Computed values

According to DFT (r2SCAN), AsCa2S2Sc [I4/mmm] has a volume of 22.1 Å³ per atom.